First-principles data

YHfSb, (100)-oriented film, roughly 8 angstroms thick, using the ordered phase's crystallographic axes, outermost yttrium atoms replaced by lutetium by DFT (LDA) => electronic DOS in a window of about ±0.2 eV centered on the Fermi energy 1.136 states/eV per atom
monoclinic Sr2AgPdNi2Au6 (C2) by DFT-r2SCAN => cell volume per atom 19.5 Å³ per atom